Computed values

rev-vdW-DF2 gives AlBN2 [Pmma] (remark: without LO-TO splitting) a highest Γ-point phonon frequency of 1257 1/cm.
GW (G0W0@PBE) predicts that wurtzite GaN ([1-100] axis strained uniaxially by +2%) has a theoretical band gap of 2.39 eV. As measured, unstrained GaN (2H, P63mc) has a band gap of 3.44 eV (direct).
GGA-PBEsol predicts that monoclinic Si<sub>4</sub>CSn<sub>3</sub> [Pm] (at p = 0.5 GPa) (remark: doubtful: the k-mesh, or the interpolation on it, may be too coarse) has a density of electronic states g(E) within roughly 0.2 eV on either side of the Fermi level of 0.201 states/eV per atom.
rev-vdW-DF2 gives BiSbS3 [R3m] a second-order elastic constant C<sub>33</sub> of 37.56 GPa, a second-order elastic constant C<sub>44</sub> of 21.36 GPa and a VRH Poisson's ratio of 0.237.
GGA-PBE predicts that monoclinic Cu<sub>2</sub>ScAlO<sub>4</sub> [P2/m] has a ⟨d⟩ from the Sc site to its 6 NNs of 2.111 angstrom.
r2SCANh gives monoclinic CdHgV<sub>2</sub>O<sub>7</sub> [C2] a theoretical minimum direct band gap of 3.474 eV.
PET-OMAD-S (machine-learned potential) gives tetragonal AlScGaN<sub>3</sub> [I4mm] a heat of formation of -1.14 eV atom⁻¹.
DFT-LDA predicts that rock-salt PbSe [Fm-3m] (-1.6% uniaxial strain along [110]) has a lowest q = 0 optical phonon frequency ν<sub>opt</sub> (minus sign if imaginary) of 39.25 1/cm.
GGA-PBE gives tetragonal Nb<sub>2</sub>NiC<sub>2</sub> [P4/mbm] a lattice constant a of 5.806 angstrom and a c lattice constant of 3.209 angstrom.
MACE-MPA-0 (machine-learned potential) gives trigonal Co<sub>5</sub>Pd [P-3m1] ([1-100] axis strained uniaxially by -2.4%) a strain energy of 4.899 meV per atom and a uniaxial stress (tension positive) of -5.435 GPa.
PET-OMat-S (machine-learned potential) predicts that orthorhombic HfCoPdSi<sub>2</sub> [Cmme] has an arithmetic mean of the Voigt and Reuss shear moduli of 70.91 GPa, an E<sub>Hill</sub> of 186.8 GPa, a VRH Poisson's ratio of 0.317, an isotropic aggregate V<sub>P</sub> of 5.388 km s⁻¹, a polycrystalline transverse sound velocity of 2.790 km s⁻¹ and an elastic-constant Debye temperature T<sub>D</sub> of 380.6 K.
rev-vdW-DF2 gives trigonal HfSSe [P3m1] (-3% equibiaxial strain in (0001)) a lowest q = 0 optical phonon frequency ν<sub>opt</sub> (minus sign if imaginary) of 102.8 1/cm.
HSE06@PBE predicts that trigonal InBN<sub>2</sub> [P3m1] (at p = 4 GPa) has a theoretical minimum direct band gap of 1.892 eV.
DFT-LDA gives monoclinic MgZnO<sub>2</sub> [C2/c] a heat of formation of -2.38 eV atom⁻¹.
MACE-MPA-0 (machine-learned potential) predicts that rhombohedral Nb<sub>3</sub>V<sub>3</sub>Sn<sub>2</sub> [R32] has a cell volume per atom of 17.4 A^3/atom.
GGA-PBEsol gives fluorite-type NiSi<sub>2</sub> ([111] axis strained uniaxially by +1%) a density of electronic states g(E) within roughly 0.2 eV on either side of the Fermi level of 0.299 states/eV per atom, an avg. Fermi velocity v<sub>F</sub> of 6.554 10⁵ m/s, a strain energy of 0.797 meV per atom and a uniaxial stress (tension positive) of 2.072 GPa.